DFT results

r2SCAN meta-GGA gives orthorhombic LaRhSi2 (space group Cmcm, #63) (uniaxial strain ∥ [010]: +1%) an a of 4.327 Å, a b-axis length of 17.13 Å, a unit cell dimension c of 4.182 Å, a density of 6.385 g/cm^3, a nearest-neighbor distance averaged over all atoms of 2.607 Å and a d_min(Si–first shell) of 2.398 Å.
WC predicts that tetragonal CsAgCdSe2 (space group I-4m2, #119) has an effective mass of electrons of 0.14 m₀.